Computed values

According to HSE06 on r2SCAN geometries, an O atom (bonded to 2 In, 1 Ga and 1 Zn at 2.02 to 2.16 Å) in amorphous form of InGaZnO₄ (defect-free, quenched sample 6) (remark: such values missed their lab check; a learned potential made the glass) has a ¹⁷O quadrupolar coupling constant C_Q of -3.26 MHz.